DFT results

Within PBE, BeZnO2 (P3m1) is found to have a lattice parameter a of 2.975 Å and a c lattice constant of 14.99 Å. Within r2SCAN, Ge3Si5 (Amm2) is found to have a lattice parameter a of 3.904 Å, a unit-cell parameter b of 7.803 Å and a c lattice constant of 11.02 Å. Within r2SCAN, GeSiO4 (Cmmm) is found to have a lattice parameter a of 6.047 Å, a unit-cell parameter b of 6.112 Å and a c lattice constant of 2.776 Å. S-site I (IS) (12-fold site) in PbCl2-type thorium disulphide (Pnma) (1 in 16) was studied in r2SCAN, where its lattice parameter a equals 7.393 Å, its unit-cell parameter b equals 4.297 Å, its c lattice constant equals 8.838 Å, its average distance from the dopant site to its 12 nearest neighbors equals 3.315 Å and its per-atom volume change ΔV/V_0 equals 3.359 %. Sb2Te3 (R-3m) was studied in PBE+D3(BJ), where its lattice parameter a equals 4.276 Å, its c lattice constant equals 29.75 Å, its crystal density equals 6.625 g/cc, its average nearest-neighbor distance equals 3.035 Å and its average spacing between adjacent layers equals 9.916 Å. Experiment gives Sb2Te3 (R-3m) a = 4.25, c = 30.4 Å (tetradymite type, hexagonal axes) and a density of 6.57 g/cm³. A P substitutional (PC) in bct carbon (I4/mmm) (1 in 32) was studied in LDA, where its lattice parameter a equals 4.385 Å, its c lattice constant equals 2.513 Å, its average distance from the dopant site to its 4 nearest neighbors equals 1.709 Å and its per-atom volume change ΔV/V_0 equals 4.175 %. PbSnSSe (R3m) was studied in PBE, where its lattice parameter a equals 4.258 Å and its c lattice constant equals 20.98 Å. GaAl4Sb5 (Cm) was studied in PBE, where its lattice parameter a equals 14.61 Å, its unit-cell parameter b equals 4.410 Å and its c lattice constant equals 10.79 Å. Within r2SCAN, O-site N (NO) (next to 2 Al and 2 Y) in yttrium monoaluminate (YAlO3) (R32) (2.38% N) is found to have a lattice parameter a of 5.353 Å, a c lattice constant of 13.79 Å, an average distance from the dopant site to its 4 nearest neighbors of 2.099 Å and a per-atom volume change ΔV/V_0 of 0.335 %. zinc-blende gallium monophosphide (F-43m) was studied in PBE, where its lattice parameter a equals 5.502 Å. Experiment gives GaP (F-43m) a = 5.44 Å (300 K). Re2SiGe (P21) was studied in PBE, where its lattice parameter a equals 4.863 Å, its unit-cell parameter b equals 4.866 Å, its c lattice constant equals 4.875 Å, its crystal density equals 13.62 g/cc, its average nearest-neighbor distance equals 2.441 Å and its β (conventional cell) equals 90.88 °. Within LDA, ZrOS (P213) is found to have a lattice parameter a of 5.644 Å. In the lab, it shows a = 5.696 Å. Te-site Sb (SbTe) (site 1 of 3) in WMoSTe3 (P-3m1) (1 in 18) was studied in rev-vdW-DF2, where its lattice parameter a equals 3.434 Å, its average distance from the dopant site to its 3 nearest neighbors equals 2.780 Å and its per-atom volume change ΔV/V_0 equals -0.448 %. Within PBEsol, Na-site Ba (BaNa) in NaNbSe2 (P6_3/mmc) (under +1.2% of biaxial strain in the (0001) plane, 25% Ba) is found to have a lattice parameter a of 3.559 Å, a c lattice constant of 15.27 Å, an average distance from the dopant site to its 6 nearest neighbors of 3.278 Å and a per-atom volume change ΔV/V_0 of 3.415 %. In3P2As (Imm2) was studied in r2SCAN, where its lattice parameter a equals 4.225 Å, its unit-cell parameter b equals 12.67 Å and its c lattice constant equals 5.970 Å. Within PBEsol, Mg-site Zn (ZnMg) in diopside (calcium magnesium disilicate) (1 in 4) is found to have a lattice parameter a of 9.793 Å, a unit-cell parameter b of 8.906 Å, a c lattice constant of 5.265 Å, an average distance from the dopant site to its 6 nearest neighbors of 2.100 Å and a per-atom volume change ΔV/V_0 of 0.247 %.